- wurtzite GaN, Al–B complex (Al_Ga–B_Ga), charge +1, spin 1/2, about Cs symmetry, nucleus: Ga with 4 N at 1.93 to 2.05 Å, 5.21 Å from the atom with the most spin: PBEsol on HSE06 geometries C_Q(⁶⁹Ga) 23.1 MHz, Voronoi spin population of the atom 0.001 electrons
- β-Ga2O3 (C2/m), Hf on Ga's site next to Zn on Ga's site, charge +1, spin 1/2, on the Ga site with 4 O at a mean 1.84 Å and the Ga site with 6 O at a mean 2.00 Å, about C1 symmetry, nucleus: Ga with 4 O at 1.81 to 1.90 Å, 1.9 Å from the atom with the most spin: DD-PBE0 on HSE06 geometries C_Q(⁶⁹Ga) 29.3 MHz, Voronoi spin population of the atom -0.005 electrons